At the MACE-MPA-0 (machine-learned potential) level, Ag2Sb2MnSe6 (space group C2/m) (on the lattice of Ag2Sb2MnS6) shows a shear modulus (Hill average) of 21.43 GPa, a Young's modulus (Hill average) of 58.31 GPa, a Poisson's ratio (Hill average) of 0.360, a longitudinal speed of sound in a polycrystal of 3.789 km/s, a transverse speed of sound in a polycrystal of 1.770 km/s and an elastic Debye temperature of 212.4 K. At the PET-OMat-S (machine-learned potential) level, Cu7Ni3 (space group No. 8) shows a shear modulus (Hill average) of 60.19 GPa, a Young's modulus (Hill average) of 160.7 GPa, a Poisson's ratio (Hill average) of 0.335, a longitudinal speed of sound in a polycrystal of 5.181 km/s, a transverse speed of sound in a polycrystal of 2.583 km/s and an elastic Debye temperature of 383.1 K. According to MACE-MPA-0 (machine-learned potential), Ni4PtCo3 (space group No. 123) has a shear modulus (Hill average) of 106.9 GPa, a Young's modulus (Hill average) of 276.6 GPa, an elastic constant C11 of 396.8 GPa, an elastic constant C12 of 105.8 GPa, an elastic constant C13 of 173.6 GPa and an elastic constant C33 of 312.8 GPa. According to PET-OMat-S (machine-learned potential), NaIn2TiCl6 (space group R-3) has a shear modulus (Hill average) of 5.08 GPa, a Young's modulus (Hill average) of 13.81 GPa, a Poisson's ratio (Hill average) of 0.358, a longitudinal speed of sound in a polycrystal of 2.732 km/s, a transverse speed of sound in a polycrystal of 1.285 km/s and an elastic Debye temperature of 142.3 K. At the PET-OMat-S+D3(BJ) (machine-learned potential) level, RbVN2 (space group Fd-3m) shows a shear modulus (Hill average) of 34.98 GPa, a Young's modulus (Hill average) of 94.81 GPa, an elastic constant C11 of 136.3 GPa, an elastic constant C12 of 95.59 GPa, an elastic constant C44 of 50.25 GPa and a Poisson's ratio (Hill average) of 0.355. At the PET-MAD-S 1.6+D3(BJ) (machine-learned potential) level, InGa4P4Sb (space group Imm2) shows a shear modulus (Hill average) of 40.25 GPa, a Young's modulus (Hill average) of 101.5 GPa, a Poisson's ratio (Hill average) of 0.261, a Vickers hardness (empirical estimate) of 6.077 GPa, a longitudinal speed of sound in a polycrystal of 5.111 km/s and a transverse speed of sound in a polycrystal of 2.908 km/s. According to PET-OMat-S (machine-learned potential), Bi2SnHg (space group No. 221) has a shear modulus (Hill average) of 4.47 GPa, a Young's modulus (Hill average) of 12.81 GPa, a highest zone-centre vibration of the computed cell of 98.49 cm⁻¹, an energy relative to the Fm-3m order of 13.50 meV/atom and a Poisson's ratio (Hill average) of 0.433. According to PET-OMat-S (machine-learned potential), CaSrTeO5 (space group No. 1) has a shear modulus (Hill average) of 23.74 GPa, a Young's modulus (Hill average) of 65.25 GPa, a Poisson's ratio (Hill average) of 0.374, a longitudinal speed of sound in a polycrystal of 5.260 km/s, a transverse speed of sound in a polycrystal of 2.360 km/s and an elastic Debye temperature of 312.4 K. At the PET-MAD-S 1.6+D3(BJ) (machine-learned potential) level, SnTiBa2O6 (space group No. 123) shows a shear modulus (Hill average) of 111.6 GPa, a Young's modulus (Hill average) of 273.4 GPa, an elastic constant C11 of 309.1 GPa, an elastic constant C12 of 91.32 GPa, an elastic constant C13 of 95.13 GPa and an elastic constant C33 of 310.7 GPa. According to PET-OMat-S+D3(BJ) (machine-learned potential), Zn3Cd4S6Se (space group No. 160) has a shear modulus (Hill average) of 20.64 GPa, a Young's modulus (Hill average) of 55.71 GPa, an elastic constant C11 of 91.22 GPa, an elastic constant C12 of 44.16 GPa, an elastic constant C13 of 43.38 GPa and an elastic constant C33 of 114.2 GPa. At the PBEsol level, CdMn3Ge2 (space group No. 191) shows a shear modulus (Hill average) of 61.93 GPa, a Young's modulus (Hill average) of 156.1 GPa, an elastic constant C11 of 171.6 GPa, an elastic constant C12 of 42.08 GPa, an elastic constant C13 of 91.33 GPa and an elastic constant C33 of 215.2 GPa. At the r2SCAN level, CaI2 (calcium iodide) (space group No. 62) shows a shear modulus (Hill average) of 7.11 GPa, a Young's modulus (Hill average) of 18.02 GPa, a Poisson's ratio (Hill average) of 0.267, a longitudinal speed of sound in a polycrystal of 2.414 km/s, a transverse speed of sound in a polycrystal of 1.361 km/s and an elastic Debye temperature of 129.3 K. According to SevenNet-0 (machine-learned potential), A15 IrTi3 (remark: doubtful: the cell is unstable against strain in DFT) has a shear modulus (Hill average) of 30.56 GPa, a Young's modulus (Hill average) of 86.64 GPa, an elastic constant C11 of 216.8 GPa, an elastic constant C12 of 154.5 GPa, an elastic constant C44 of 30.19 GPa and a Poisson's ratio (Hill average) of 0.418. According to PET-OMat-S (machine-learned potential), Ga5Ti4Sc (space group No. 123) has a shear modulus (Hill average) of 54.42 GPa, a Young's modulus (Hill average) of 138.8 GPa, an elastic constant C11 of 151.8 GPa, an elastic constant C12 of 66.13 GPa, an elastic constant C13 of 83.31 GPa and an elastic constant C33 of 159.8 GPa. According to PET-MAD-S 1.6 (machine-learned potential), CdPd2 (space group No. 194) has a shear modulus (Hill average) of 25.66 GPa, a Young's modulus (Hill average) of 72.33 GPa, an elastic constant C11 of 192.9 GPa, an elastic constant C12 of 133.7 GPa, an elastic constant C13 of 70.67 GPa and an elastic constant C33 of 260.2 GPa. According to PET-OMat-S (machine-learned potential), GeCoSi (space group No. 62) has a shear modulus (Hill average) of 51.67 GPa, a Young's modulus (Hill average) of 137.0 GPa, a Poisson's ratio (Hill average) of 0.326, a longitudinal speed of sound in a polycrystal of 5.584 km/s, a transverse speed of sound in a polycrystal of 2.836 km/s and an elastic Debye temperature of 395.0 K.